Simulation summary

r2SCAN predicts that Sr$_{6}$Cr$_{9}$O$_{2}$S$_{22}$ (space group R-3) has a volume of 21 A^3/atom.

r2SCAN gives Ti$_{4}$IrZn (space group C2/m) a calculated band-gap energy (incl. SOC) of 0.00 eV.

r2SCAN shifted to the HSE06 gap gives xenotime YPO$_{4}$ a direct-transition absorption onset at α = 1 × 10⁴ cm⁻¹ of 8.03 eV, a calculated offset of the absorption onset above the band gap of 0.21 eV, a direct-transition absorption onset at α = 10 × 10⁴ cm⁻¹ of 8.22 eV, an α$_{direct}$ at λ = 589 nm of 0.00 per μm and an ideal solar cell efficiency η (thickness L = 0.5 μm, direct absorption) of 0.0 %.

r2SCAN predicts that Gd3Au7Sn3 (space group P63/m) has a density of states at the Fermi energy including spin-orbit interaction of 0.41 per eV per atom.

r2SCAN+U predicts that CoPtTaO$_{6}$ (space group P4$_{2}$nm) has a conduction-band effective mass parallel to the ab plane of 0.60 m₀ and an electron effective mass along c of 1.5 m₀.

r2SCAN gives V$_{2}$FePt (space group P4/mmm) a product of resistivity and electron mean free path along the least favourable axis of 10.2 ×10⁻¹⁶ Ω m² and a transport spin polarization of 15 %.

r2SCAN predicts that CaLa$_{3}$Ag$_{4}$ (space group P4/mmm) has a first-neighbor distance r(Ca–Ag) of 3.27 Å and a first-neighbor distance r(La–Ag) of 3.27 Å.

r2SCAN predicts that Y$_{5}$Mg$_{4}$Ru (space group P4/mmm) has an avg. Im ε$_{inter}$ for λ from 800 to 2500 nm of 28.

r2SCAN+U predicts that Cu$_{2}$NiIrO$_{6}$ (space group P1) has an absolute value of the spin moment μ$_{S}$ at the Cu site (SOC included) of 0.67 μB, an absolute value of the spin moment μ$_{S}$ at the Ni site (SOC included) of 1.62 μB and an absolute value of the spin moment μ$_{S}$ at the Ir site (SOC included) of 0.85 μB.

r2SCAN+rVV10 gives Ta$_{4}$BTe$_{8}$ (space group Pbam) an interband ε$_{2}$ at 3 eV of 14 and an interband ε$_{2}$ at 5 eV of 8.6.

r2SCAN predicts that Nb$_{32}$N$_{3}$ (space group P2/m) has a first-neighbor distance r(Nb–N) of 2.07 Å and a nearest-neighbour spacing d(Nb–Nb) of 2.74 Å.

r2SCAN+rVV10 predicts that MgGe$_{3}$Br$_{8}$ (space group R-3m) has a volume of 29 A^3/atom.